PbCu2SiS4 (Pmn21) by HSE => calculated minimum vertical gap between the valence and conduction bands 2.59 eV